Computed values

DD-r²SCAN predicts that W in an interstitial position in GaN (spin state with total moment 2 μB for defect charge +2 and 1 μB for defect charge +1, metastable form of the defect at charge +2) (remark: such values missed their lab check) has a ΔE_rel at q = +2, initial geometry q = +1 of 1.28 eV, a Huang–Rhys factor in charge state +2, starting from the geometry of charge state +1 of 54, a ħΩ (charge +2, +2/+1 configuration coordinate) of 22 meV, a ΔE_rel at q = +1, initial geometry q = +2 of 0.78 eV, a Huang–Rhys factor in charge state +1, starting from the geometry of charge state +2 of 35 and a ħΩ (charge +1, +2/+1 configuration coordinate) of 19 meV. HSE06 gives interstitial H next to interstitial N in monoclinic HfO2 in P21/c (net spin 1 μB at charge +3 and 0 μB at charge +2, in a metastable form at charge +2) (remark: the pair isn't bound at some charges; such values missed their lab check) a ΔE_rel at q = +3, initial geometry q = +2 of 1.84 eV, a Huang–Rhys factor in charge state +3, starting from the geometry of charge state +2 of 55, a ħΩ (charge +3, +3/+2 configuration coordinate) of 30 meV, a ΔE_rel at q = +2, initial geometry q = +3 of 2.03 eV, a Huang–Rhys factor in charge state +2, starting from the geometry of charge state +3 of 41 and a ħΩ (charge +2, +3/+2 configuration coordinate) of 47 meV. HSE06 predicts that Pt in an interstitial position in 4H-SiC (spin magnetic moments of 0 and 1 μB in charge states 0 and -1, respectively) (remark: from an extrapolated curve; such values missed their lab check) has a ΔE_rel at q = -1, initial geometry q = 0 of 0.65 eV and a Huang–Rhys factor in charge state -1, starting from the geometry of charge state 0 of 20. HISS gives a C atom occupying a Si lattice site in α-quartz SiO2 (spin magnetic moments of 1 and 0 μB in charge states +1 and 0, respectively) (remark: such values missed their lab check) a ΔE_rel at q = 0, initial geometry q = +1 of 3.09 eV. r2SCAN gives a substitutional Cl impurity in Si (spin magnetic moments of 1 and 0 μB in charge states +2 and +1, respectively) (remark: the spin is unsure; may be a broken-symmetry spin state; one charge would lose its carrier to a band; such values missed their lab check) a ΔE_rel at q = +2, initial geometry q = +1 of 0.06 eV, a Huang–Rhys factor in charge state +2, starting from the geometry of charge state +1 of 3.0, a ħΩ (charge +2, +2/+1 configuration coordinate) of 18 meV, a ΔE_rel at q = +1, initial geometry q = +2 of 0.04 eV, a Huang–Rhys factor in charge state +1, starting from the geometry of charge state +2 of 2.6 and a ħΩ (charge +1, +2/+1 configuration coordinate) of 17 meV. HISS gives a Zr atom occupying a Si lattice site in beta-Si3N4 (spin magnetic moments of 1 and 0 μB in charge states -1 and -2, respectively) (remark: such values missed their lab check) a ΔE_rel at q = -1, initial geometry q = -2 of 1.68 eV, a Huang–Rhys factor in charge state -1, starting from the geometry of charge state -2 of 33, a ħΩ (charge -1, -1/-2 configuration coordinate) of 47 meV, a ΔE_rel at q = -2, initial geometry q = -1 of 1.20 eV, a Huang–Rhys factor in charge state -2, starting from the geometry of charge state -1 of 23 and a ħΩ (charge -2, -1/-2 configuration coordinate) of 47 meV.